At the DFT-r2SCAN level, PdPtZn6 in Fmmm shows a states at the Fermi level per eV per atom of its element (Pd 4d) of 0.14, a states at the Fermi level per eV per atom of its element (Pt 5d) of 0.17 and a states at the Fermi level per eV per atom of its element (Zn 3d) of 0.008.

At the r2SCAN+rVV10 shifted to the HSE06 gap level, CeErSe3 in Cmcm shows a refractive index at long wavelengths of 2.61, an electronic permittivity of 6.82, a refractive index at 589 nm of 2.73, a birefringence at long wavelengths of 0.153, a birefringence at 589 nm of 0.005 and an onset of direct absorption at 1 per μm of 1.56 eV.